First-principles data

HSE06 gives a Si vacancy near the interface of a pseudomorphic Ge layer grown on Si(001) (7.5 Å from interface 1 into the Si, bonded to 4 Si atoms) (remark: one site in one model; one charge is only metastable; this method missed its lab check) a 0/-1 CTL with respect to the VBM of Ge of -0.21 eV, an energy from the 0/-1 defect level up to the conduction band minimum of germanium of 0.66 eV, a 0/-1 CTL with respect to the VBM of Si of 0.75 eV, an energy from the 0/-1 defect level up to the conduction band minimum of silicon of 0.37 eV, a -1/-2 CTL with respect to the VBM of Ge of -0.10 eV and an energy from the -1/-2 defect level up to the conduction band minimum of germanium of 0.55 eV.

r2SCAN predicts that a near-interfacial V_Ge center in a GeO$_2$-on-Ge(001) stack (8.4 Å from interface 2 into the Ge, bonded to 4 Ge atoms) (remark: one site in one model; not converged with the cell's size; the same calculation in HSE06 missed its lab check) has a -1/-2 CTL with respect to the VBM of Ge of 0.00 eV.